GaCo₃Fe₂ (C2/m, #12); DFT-r2SCAN; net spin moment: 1.74 μB/atom
CrTa₂HfC₃ (R3m, #160); DFT-r2SCAN; net spin moment: 0.28 μB/atom